PBE0-D3(BJ)/SMD//B3LYP-D4 gives the aqueous cleavage of the Si-H bond of Si-H on the dimer of a nine-atom cage cut from Si(100) and capped with H (a cluster model of silicon) by F⁻ (microsolvated by 3 extra waters, 1 mol/L etchant, associative route) (remark: this method missed its lab check) an overall free-energy barrier ΔG‡ (25 °C, largest climb from the reactants or any earlier minimum) of 130.6 kJ/mol and a decadic logarithm of the Eyring–Polanyi rate per bond in s⁻¹ at 25 °C with etchant at 1 mol dm⁻³ of -10.1.
ωB97M-V/C-PCM//B3LYP-D4 predicts that the reaction Si(OH)F2-OSi(OH)3 + HF + HCl (aq, Si-O cleavage, SiO2 cluster model) (3 additional explicit water molecules, 1 M preassociated etchant, associative pathway) (remark: this method missed its lab check) has an overall free-energy barrier ΔG‡ (25 °C, largest climb from the reactants or any earlier minimum) of 36.1 kJ/mol and a log10(k_Eyring/s⁻¹) per bond at 25 °C with 1 mol/L pre-associated etchant of 6.5.